First-principles data

| Crystal | Symmetry | System | Theory | Result | measured |
|---|---|---|---|---|---|
| Bi2K2O5 | P1 | - | r2SCAN | B0 27 GPa | - |
| Ca2Pt3Rh | R-3m | - | r2SCAN+SOC | formation energy from the elements -0.90 eV atom⁻¹ | - |
| Al3IrNi2Y3 | P-62m | - | PBEsol | B0 107 GPa | - |
| CuIO6Sr | P312 | +0.75% [1-100] uniaxial strain | HSE06 | lowest zone-centre optic mode frequency (negative when imaginary) 120.4 cm-1 | - |
| stannite CdCu2SiTe4 | - | (001) in-plane biaxial strain of +1.5% | HSE06 | cell length a 6.257 Å; c-axis length 11.69 Å; calculated density 5.648 g/cc; mean nearest-neighbour (NN) spacing 2.600 Å; minimum first-shell distance around Si 2.544 Å; maximum distance from Si to its first-shell neighbors 2.544 Å | unstrained CdCu2SiTe4 (stannite, I-42m): density = 5.86 g/cm³ (300 K, X-ray); unstrained CdCu2SiTe4 (tetragonal, I-42m): a = 6.12, c = 11.79 Å |
| HfPd2Zn | P63/mmc | - | r2SCAN | phonon contribution to the basal-plane electrical resistivity at 300 K 17.11 micro-ohm cm; c-axis electron-phonon resistivity at 300 K 19.59 micro-ohm cm; EPC constant λ 0.355; electron mean free path at 300 K 7.642 nm | - |
| Cd3S7Zn4 | R3m | - | HSEsol+SOC | cell volume per atom 21.5 Å³ per atom | - |
| NaGeSb | P63mc | +1% biaxial strain in the (0001) plane | r2SCAN | lowest zone-centre optic mode frequency (negative when imaginary) 33.17 cm-1 | - |